First-principles data

Formula	Symmetry	Case	Theory	E_surf [J/m2]
Au2SnSb	R-3m	(11-20) surface, 8.1 Å film	r2SCAN meta-GGA	0.65